Relaxed structures from a DFT study of N on O's site near the interface of SiO2 on the polar faces of GaN

They can include metastable forms and reference structures, such as a clean host or a free molecule. Learned potentials proposed many of the starting structures, and made any amorphous part.

A periodic cell (Ga158H12N151O145Si66, charge +3), relaxed in HSE06:
532
Lattice="11.0371 11.4701 0 -11.9201 11.4701 0 0.483 -0.349 25.1699" pbc="T T T"
N -9.182 8.86 0.448
N -3.03 7.213 0.524
N 2.303 8.859 0.452
N -3.466 18.689 0.527
N -6.892 11.124 0.612
N 4.591 11.127 0.625
N -2.104 4.191 0.721
N 3.222 5.743 0.72
N 0.114 6.487 0.727
N -6.076 8.022 0.698
N 5.409 8.027 0.701
N -2.541 15.665 0.706
N 2.778 17.213 0.726
N -0.327 17.963 0.729
N -0.773 9.571 0.831
N -5.675 16.363 0.75
N 5.8 16.358 0.763
N -1.217 21.046 0.848
N -1.171 1.198 0.931
N 1.003 3.475 0.864
N -3.764 10.36 0.854
N 7.715 10.366 0.877
N -10.036 11.94 0.86
N 1.442 11.936 0.865
N -1.61 12.668 0.912
N -4.727 13.405 0.898
N 6.751 13.405 0.927
N 0.568 14.947 0.859
N -7.815 14.199 0.971
N 3.667 14.2 0.984
Ga -1.231 7.743 1.249
Ga -7.412 9.359 1.218
Ga 4.07 9.361 1.223
Ga -3.472 5.441 1.272
Ga 1.877 7.071 1.259
Ga -4.289 8.558 1.327
Ga 7.194 8.559 1.336
Ga -10.453 10.099 1.322
Ga 1.023 10.095 1.32
Ga -3.909 16.912 1.261
Ga 1.437 18.544 1.265
Ga -1.668 19.216 1.26
Ga 2.759 4.004 1.43
Ga -0.362 4.747 1.368
Ga 4.996 6.214 1.367
Ga -5.168 11.593 1.379
Ga 6.31 11.595 1.405
Ga -8.207 12.361 1.351
Ga 3.271 12.363 1.358
Ga -2.948 13.912 1.429
Ga 2.32 15.475 1.441
Ga -0.799 16.219 1.36
Ga 4.551 17.684 1.375
Ga 0.559 1.711 1.509
Ga -2.506 2.442 1.453
Ga -2.029 10.898 1.487
Ga 9.45 10.901 1.512
Ga 0.117 13.183 1.5
Ga -6.045 14.664 1.515
Ga 5.433 14.666 1.543
N 1.894 7.057 3.246
N -1.235 7.783 3.241
N -7.393 9.324 3.223
N 4.09 9.328 3.233
N -0.339 4.729 3.333
N -3.425 5.499 3.268
N 4.985 6.269 3.315
N -4.296 8.542 3.28
N 7.188 8.547 3.3
N 1.018 10.078 3.287
N -5.174 11.598 3.342
N -8.249 12.366 3.337
N 3.234 12.369 3.347
N -0.774 16.202 3.322
N -3.861 16.977 3.259
N 4.541 17.733 3.32
N 1.455 18.525 3.254
N -1.671 19.256 3.26
N 0.575 21.549 3.293
N 0.577 1.683 3.437
N 2.761 3.985 3.37
N -2.067 10.853 3.413
N 9.413 10.855 3.444
N 6.309 11.599 3.377
N 0.139 13.155 3.425
N -2.972 13.916 3.385
N 8.508 13.912 3.412
N -6.055 14.668 3.432
N 2.325 15.453 3.379
N 5.424 14.666 3.462
Ga 3.21 5.781 3.925
Ga 0.114 6.534 3.885
Ga -2.978 7.268 3.925
Ga -6.07 8.057 3.915
Ga 5.409 8.059 3.917
Ga -9.132 8.822 3.925
Ga 2.343 8.823 3.919
Ga -0.745 9.547 3.931
Ga -6.937 11.084 3.947
Ga -2.545 15.716 3.947
Ga 2.772 17.248 3.942
Ga -0.32 17.998 3.894
Ga -3.414 18.737 3.933
Ga -1.179 21.02 3.948
Ga -1.193 1.179 4.036
Ga 0.996 3.48 3.993
Ga -2.111 4.245 3.967
Ga -5.169 5.006 3.981
Ga -3.849 10.322 3.955
Ga 7.634 10.324 3.98
Ga 4.538 11.089 3.961
Ga -10.012 11.854 3.966
Ga 1.466 11.855 3.96
Ga -1.637 12.646 4.008
Ga -4.732 13.376 3.993
Ga 6.749 13.381 4.024
Ga -7.837 14.156 3.982
Ga 3.638 14.156 4.01
Ga 0.556 14.952 3.989
Ga -5.606 16.472 3.958
N 0.995 3.463 5.938
N -2.114 4.237 5.929
N 3.226 5.772 5.876
N 0.124 6.532 5.864
N -2.978 7.278 5.893
N -6.057 8.051 5.893
N 5.425 8.06 5.914
N -9.13 8.83 5.896
N 2.35 8.833 5.891
N -0.738 9.559 5.888
N -3.847 10.323 5.915
N -6.934 11.09 5.917
N 4.545 11.096 5.941
N -10.029 11.856 5.935
N 1.456 11.855 5.925
N -4.745 13.387 5.934
N -7.838 14.165 5.938
N 0.557 14.936 5.925
N -2.544 15.716 5.904
N -5.614 16.473 5.911
N 5.859 16.472 5.936
N 2.787 17.234 5.894
N -0.31 17.994 5.877
N -3.412 18.751 5.916
N -1.176 21.037 5.917
N 7.639 10.329 5.965
N -1.636 12.635 5.96
N 9.846 12.634 6.004
N 6.741 13.389 5.976
N 3.639 14.162 5.976
Ga 2.763 3.999 6.513
Ga -0.335 4.748 6.498
Ga 4.982 6.263 6.531
Ga 1.901 7.041 6.478
Ga -1.216 7.796 6.514
Ga 1.004 10.081 6.546
Ga -2.071 10.822 6.519
Ga -5.164 11.6 6.545
Ga -8.259 12.367 6.529
Ga 0.147 13.148 6.542
Ga -2.981 13.922 6.513
Ga -6.058 14.685 6.528
Ga 2.306 15.47 6.544
Ga -0.77 16.202 6.515
Ga 1.47 18.509 6.494
Ga -1.634 19.262 6.517
Ga 0.595 1.676 6.57
Ga -3.428 5.516 6.576
Ga -4.294 8.549 6.551
Ga 7.191 8.544 6.552
Ga -7.365 9.313 6.559
Ga 4.101 9.322 6.558
Ga 9.424 10.826 6.554
Ga 6.306 11.608 6.558
Ga 3.206 12.363 6.559
Ga 8.504 13.921 6.565
Ga 5.421 14.692 6.56
Ga -3.865 16.967 6.558
Ga 4.539 17.747 6.559
Ga 0.579 21.549 6.563
N -0.344 4.74 8.443
N 1.929 7.047 8.414
N -2.998 13.924 8.447
N 1.497 18.511 8.429
N 2.744 4.02 8.456
N -3.444 5.51 8.544
N 4.994 6.26 8.503
N -1.224 7.801 8.473
N -4.285 8.555 8.521
N -7.351 9.316 8.544
N 1.001 10.083 8.528
N -2.053 10.812 8.473
N -5.155 11.609 8.507
N -8.263 12.374 8.489
N 3.208 12.355 8.542
N 0.16 13.14 8.506
N 8.496 13.901 8.524
N -6.07 14.7 8.484
N 5.418 14.687 8.528
N 2.277 15.479 8.494
N -0.775 16.182 8.469
N -3.883 16.963 8.532
N 4.547 17.74 8.529
N -1.631 19.272 8.482
N 0.607 1.673 8.571
N 7.206 8.555 8.587
N 4.118 9.331 8.567
N 9.43 10.811 8.558
N 6.321 11.607 8.551
N 0.571 21.555 8.555
Ga 0.152 6.54 8.977
Ga -1.659 12.639 8.984
Ga -7.86 14.2 9.033
Ga 3.607 14.205 9.034
Ga -0.263 17.978 8.985
Ga 0.998 3.523 9.09
Ga -2.1 4.239 9.104
Ga 3.217 5.777 9.135
Ga 5.421 8.007 9.12
Ga 2.307 8.794 9.113
Ga -3.81 10.34 9.14
Ga 7.658 10.36 9.078
Ga -6.922 11.131 9.104
Ga 4.563 11.132 9.146
Ga 9.839 12.631 9.076
Ga -4.752 13.415 9.102
Ga -2.539 15.677 9.105
Ga -3.358 18.71 9.115
Ga 1.902 20.258 9.126
Ga -2.972 7.289 9.178
Ga -6.016 8.025 9.189
Ga -0.753 9.545 9.173
Ga -9.976 11.846 9.177
Ga 1.432 11.852 9.178
Ga 6.726 13.406 9.161
Ga 0.537 14.923 9.171
Ga -5.65 16.446 9.208
Ga 5.831 16.47 9.218
Ga 2.78 17.239 9.17
Ga -1.161 21.004 9.222
N 0.221 6.555 10.849
N -1.697 12.654 10.861
N -7.926 14.238 10.921
N 3.55 14.219 10.93
N -0.2 17.977 10.854
N -2.106 4.223 11.04
N 9.858 12.607 11.028
N 0.936 3.535 11.102
N 3.241 5.79 11.062
N 2.351 8.806 11.072
N -3.746 10.37 11.089
N -6.941 11.155 11.092
N -4.793 13.43 11.054
N 6.705 13.382 11.127
N -2.552 15.673 11.054
N 2.796 17.223 11.103
N -3.357 18.714 11.112
N 1.938 20.269 11.081
N -2.974 7.276 11.16
N 5.455 8.049 11.167
N -5.995 8.051 11.214
N -0.716 9.494 11.213
O 7.701 10.336 11.179
N 4.569 11.145 11.229
N 1.445 11.849 11.248
N 0.464 14.887 11.21
N -5.693 16.434 11.239
N 5.786 16.443 11.237
N -9.964 11.883 11.281
N -1.14 20.951 11.274
Ga 0.586 1.716 11.391
Ga 4.09 9.327 11.426
Ga 7.251 8.515 11.472
Ga -7.34 9.346 11.452
Ga -0.377 4.888 11.579
Ga -1.145 7.617 11.649
Ga -1.959 10.914 11.644
Ga 3.218 12.495 11.577
Ga -2.999 13.875 11.634
Ga 8.514 13.926 11.639
Ga -0.805 16.303 11.59
Ga 2.747 4.028 11.746
Ga -5.116 11.632 11.674
Ga -8.137 12.531 11.732
Ga -0.036 13.039 11.697
Ga -6.19 14.586 11.697
Ga 5.29 14.63 11.653
Ga -1.522 19.046 11.675
Ga -3.449 5.467 11.762
Ga 1.889 6.998 11.761
Ga 9.578 10.877 11.822
Ga 2.274 15.465 11.782
Ga -3.885 16.882 11.753
Ga 1.47 18.464 11.774
Ga 4.902 6.237 11.937
Ga -4.212 8.628 11.869
Ga -10.352 10.024 11.916
Ga 1.042 10.015 11.891
Ga 4.475 17.753 11.962
Ga 6.223 11.781 12.09
O -0.848 6.061 13.045
O -1.289 17.532 13.047
O -0.944 11.832 13.148
O -7.037 13.548 13.186
O 4.553 13.598 13.173
H 2.7 3.956 13.274
H 1.73 6.897 13.279
H 2.338 15.341 13.312
H 1.228 18.414 13.285
O -5.264 11.349 13.419
O -2.95 13.497 13.404
O 8.528 13.668 13.408
O -3.283 5.32 13.549
O -3.728 16.876 13.548
N 7.22 8.487 13.61
O 1.314 9.628 13.639
O 9.617 11.219 13.588
O -4.088 8.971 13.654
O -10.005 9.785 13.666
O 4.787 6.453 13.758
O 4.33 17.877 13.788
Si -1.871 5.609 14.244
Si -2.084 12.42 14.223
Si -2.299 17.066 14.252
Si -4.402 10.391 14.374
Si 9.102 12.537 14.379
N 6.831 8.06 14.532
Si 6.402 11.603 14.579
O -2.964 11.14 14.694
Si 4.51 14.023 14.733
Si -6.959 13.908 14.798
O 3.229 8.177 14.915
Si 2.191 9.425 14.945
O -5.819 15.081 14.889
O 5.643 15.138 14.918
O -1.329 4.302 14.996
Si -9.119 9.48 14.973
O -7.921 10.579 14.988
O 3.145 10.782 15.044
O -1.764 15.73 14.958
O 2.633 19.496 14.972
Si 3.929 6.712 15.114
Si 3.476 18.129 15.139
O 7.783 12.021 15.225
O 2.802 5.548 15.288
O -1.875 6.862 15.268
O 5.726 10.311 15.327
O -8.394 14.46 15.286
O 2.419 16.879 15.305
O -2.279 18.298 15.306
O -0.84 1.719 15.361
O 5.096 12.551 15.4
O -1.329 13.157 15.444
O 3.098 14.306 15.41
O 1 3.539 15.665
O -5.356 10.276 15.688
O -6.55 12.664 15.72
O 0.549 14.946 15.698
Si -0.559 3.23 15.917
Si 2.503 4.075 15.909
Si -1.031 14.67 15.94
O -4.107 5.849 16.04
Si 4.408 11.039 15.973
Si -6.737 11.072 15.986
Si 2.05 15.463 15.971
O -4.454 17.213 16.081
Si -5.118 15.714 16.21
Si 6.359 15.811 16.222
O 1.385 9.361 16.313
O 1.03 21.078 16.299
O 4.816 6.778 16.511
Si -2.96 6.953 16.451
Si -3.335 18.33 16.526
O -6.706 6.752 16.553
O 8.186 8.425 16.743
O -3.337 8.512 16.678
O 7.468 14.759 16.714
O -4.034 14.668 16.767
O -1.052 9.872 16.923
O -1.484 21.33 16.869
O -6.299 15.901 17.301
O 5.187 15.901 17.331
O -1.114 3.298 17.452
O 2.646 4.171 17.485
Si -2.535 9.636 17.538
O -7.195 10.803 17.506
O 4.169 10.923 17.514
O -1.578 14.806 17.471
O 2.194 15.563 17.545
Si 0.003 21.076 17.519
Si 0.403 9.533 17.565
Si 8.992 9.591 17.553
O 8.007 10.863 17.715
O -3.435 10.959 17.731
Si 5.291 5.926 17.847
O -2.363 6.451 17.864
Si 4.824 17.395 17.886
O -2.729 17.87 17.938
Si -2.635 3.171 18.049
Si -3.09 14.624 18.094
O 0.06 19.647 18.297
O 0.428 8.138 18.39
O -10.643 10.812 18.538
O 0.92 10.757 18.513
O -4.867 6.396 18.702
O 6.64 6.407 18.662
O 8.139 13.236 18.782
Si 2.769 4.875 18.916
O 4.082 5.838 18.904
O -3.297 13.252 18.895
Si 2.286 16.339 18.949
O 3.616 17.271 18.942
O -2.196 9.149 19.045
Si -7.039 11.288 19.045
Si 7.553 11.752 19.011
O -3.093 4.333 19.087
Si -3.327 5.944 19.071
O 9.393 9.19 19.065
Si 4.412 11.335 19.099
Si -3.925 11.774 19.061
O -3.567 15.79 19.124
Si -3.767 17.397 19.105
O 1.474 5.792 19.216
O 5.959 11.748 19.157
O -5.513 11.777 19.215
O 1 17.285 19.182
O -7.955 12.605 19.277
O 3.543 12.671 19.323
Si 0.976 7.267 19.644
Si 0.528 18.78 19.591
O 2.929 3.645 19.921
O -7.454 10.033 20.008
O 4.001 10.051 20
Si 0.733 11.307 20.042
O 2.406 15.136 19.997
Si -10.746 11.343 20.074
O 2.262 8.041 20.239
O 1.808 19.519 20.233
O 1.631 1.41 20.285
O 1.172 12.851 20.261
Si -8.801 13.56 20.284
Si 2.632 13.582 20.331
Si -2.074 10.064 20.384
Si 9.431 10.107 20.41
O -3.348 11.047 20.395
O -0.803 11.056 20.435
O 8.138 11.07 20.358
O -2.857 6.585 20.464
O 10.683 11.111 20.534
O -3.332 18.075 20.49
O -0.707 18.611 20.647
O -0.229 7.067 20.72
Si -8.618 9.372 20.937
Si 2.848 9.367 20.95
O -9.8 10.467 21.037
O 1.665 10.459 21.045
Si -1.702 7.325 21.327
Si -2.158 18.832 21.32
O -1.972 8.914 21.495
O -2.456 20.415 21.512
O -7.973 13.659 21.663
O 3.455 13.657 21.711
O -6.577 11.52 22.346
O 4.911 11.533 22.338
O -8.248 8.926 22.46
O 3.237 8.932 22.465
O -1.835 6.733 22.849
Si -7.102 12.955 22.808
Si 4.37 12.955 22.826
O -2.265 18.234 22.844
O -5.758 8.961 23.42
O 5.715 8.973 23.425
O 4.938 4.514 23.492
O 1.14 7.637 23.529
O 4.489 15.975 23.503
O -0.86 16.073 23.55
O 0.686 19.118 23.526
O -1.707 2.229 23.644
O -0.417 4.585 23.564
O 2.338 5.041 23.568
O -5.898 13.727 23.578
O -2.133 13.709 23.625
O 5.575 13.726 23.59
O -3.554 15.894 23.648
O 1.89 16.511 23.575
O -3.117 4.416 23.66
O -4.516 6.564 23.671
O 6.969 6.575 23.668
O 0.682 12.646 23.748
O 1.112 1.184 23.757
O 4.266 6.933 23.824
O -3.167 8.634 23.841
Si 2.301 8.693 23.793
Ga -5.881 10.702 23.779
O -1.577 10.654 23.842
Ga 5.6 10.714 23.785
O -4.138 11.222 23.826
O 7.343 11.23 23.842
O 3.819 18.397 23.822
Si 1.853 20.17 23.784
Ga 0.771 5.887 23.932
O 8.301 8.643 23.864
O -9.824 10.201 23.885
O 1.653 10.191 23.89
O 9.903 10.651 23.864
Ga 0.328 17.37 23.933
Si -2.965 7.048 23.958
O -8.231 12.514 23.955
O 3.262 12.484 23.978
Si -2.126 15.246 24.05
Ga -5.316 15.483 23.959
Ga 6.158 15.485 23.976
Si -3.399 18.528 23.958
Ga -0.63 0.894 24.12
Si -1.69 3.769 24.064
Si 3.783 5.396 24.09
Si -5.752 7.563 24.097
Si 5.733 7.571 24.098
Ga -1.067 12.364 24.104
Si 3.336 16.863 24.097
Si -3.04 10.166 24.255
Si 8.438 10.173 24.277
Si -9.61 11.75 24.269
Si 1.87 11.738 24.276
H 1.491 3.066 25.012
H -0.342 9.345 24.986
H -4.271 13.02 25.044
H 1.064 14.544 25.007
H -0.794 20.824 25.004
H 7.208 13.021 25.073
H -7.252 13.864 25.126
H 4.242 13.87 25.14
